Calculated properties

tetragonal Rh2CdGe (P4/mmm), (102) surface | r2SCAN meta-GGA | surface energy σ 1.28 J/m²
orthorhombic CaNb3O6 (Immm), neutral O vacancy (V_O), O-rich | r2SCAN meta-GGA | energy of formation 5.60 eV
tetragonal Cu2InBS4 (I-42m) | HSE06 hybrid DFT | theoretical band gap 1.42 eV
orthorhombic Ta2Ni3Rh3 (Pmmm), (112) surface | r2SCAN meta-GGA | r2SCAN-calculated fluorine adsorption energy ΔE_F -1.501 eV
hexagonal K2Pb3(CO3)3F2 (P6_3/mmc) | r²SCAN+rVV10 | incompressibility 56 GPa
Cu2Al2TeS3 (C2), neutral Te vacancy | HSE06 hybrid DFT | total magnetic moment change ΔM upon vacancy formation 0.00 μB
rhombohedral Zr3Co8Al (R3m) | r2SCAN meta-GGA | cell volume per atom 13.5 Å^3/atom
tetragonal Y5Al3C4 (P4/mbm) | r²SCAN+rVV10 | incompressibility 110 GPa